Calculated properties

- aqueous [Ni(C2H2N3)(C2H3N3)(H2O)4]⁺ ion, octahedral, triplet, ligand bound by 2 ring N, protonated at ring N; ligand, in any protonation state: 1,2,4-triazole: ωB97M-V/SMD//B3LYP-D4 with no outer waters intrinsic atomic orbital partial charge on nickel 1.36 e, net charge on the C2H3N3 ligand from IAO population analysis 0.18 e, net charge on the C2H2N3 ligand from IAO population analysis -0.75 e, average IAO charge per water ligand 0.05 e, IAO charge on the most positive H 0.431 e, electron spin population at the nickel centre 1.75